Simulation summary

## bare a-InGaZnO4, Si atom (in Cl3Si; bonded to 3 Cl, and to O of the surface) of reacted SiCl4 (split into Cl3Si (on O and Zn) and Cl (on Ga)), coverage 0.86 per nm²
r²SCAN ΔSCF on r²SCAN+rVV10 geometries results
remark: not checked against measurements; one small patch, and a learned potential made the glass; other products may be lower
core-level Si 2p3/2 binding-energy shift (relative to Si bonded to 4 Cl in gaseous SiCl4): -1.02 eV
initial-state part of the Si 2p3/2 shift (relative to Si bonded to 4 Cl in gaseous SiCl4): -0.09 eV
final-state (screening) part of the Si 2p3/2 shift (relative to Si bonded to 4 Cl in gaseous SiCl4): -0.93 eV

## dried a-SiO2 with strained, exposed Si atoms and 1.4 free OH groups per nm², C atom (bonded to 3 H and C; one of 3 alike) of intact adsorbed tBuCOOH, coverage 0.69 per nm²
HSE06 ΔSCF on r²SCAN+rVV10 geometries results
remark: not checked against measurements; one small patch, and a learned potential made the glass; the surface is metastable, as it has a lower form; at best metastable, as a reacted form is lower
core-level C 1s binding-energy shift (relative to C bonded to 3 H and C in gaseous tBuCOOH): 0.54 eV